Simulation summary

With r2SCAN, we obtain for an H atom (neighbours Zn at 1.62 Å (which has 3 O), Zn at 1.75 Å (4 O); nearest O at 2.34 and 2.60 Å) at interstitial H (charge -1; as H on metal; nearest metals Zn at 1.6 Å, Zn at 1.8 Å, Ga at 2.6 Å, Zn at 2.7 Å and In at 3.2 Å) in glassy InGaZnO4 (remark: such values missed their lab check, which had only other elements; a learned potential made the glass; usually not the lowest form at this charge) a NQCC C_Q for ²H of 0.065 MHz and a ηQ of 0.36.